- pyrochlore O<sub>7</sub>Pt<sub>2</sub>Tl<sub>2</sub>: HSE06 theoretical band gap E<sub>g</sub> 1.93 eV
- Al<sub>2</sub>BeN<sub>4</sub>Si in Pc, No. 7: HSE06 theoretical band gap E<sub>g</sub> 6.43 eV
- Co<sub>5</sub>FeMn<sub>6</sub> in Immm, No. 71: r²SCAN theoretical band gap E<sub>g</sub> 0.00 eV
- Ge<sub>3</sub>Se<sub>4</sub> in C2/m, No. 12: HSE06 theoretical band gap E<sub>g</sub> 0.00 eV